Computed values

According to MACE-MPA-0 (machine-learned potential), the barium bismuth oxide BaBi2O4 (space group Fd-3m) has a polycrystalline longitudinal sound velocity of 4.109 km s⁻¹, a transverse sound velocity vt of the polycrystalline aggregate of 1.908 km s⁻¹ and a ΘD (elastic) of 234.9 K.

According to r²SCAN, La2Fe2O3S2 (space group I4/mmm) (spins alternating (101) planes) (remark: doubtful: it includes the strain energy of another functional's geometry) has an energy relative to the ferromagnetically initialized state of 48.01 meV per Fe atom.